DFT results

DFT-PBE predicts that orthorhombic tungsten tetraboride (Immm, #71) ((001) biaxial strain, ε$_∥$ = +1.5%) has a DOS within ~0.4 eV of E$_F$ of 0.105 states/eV per atom.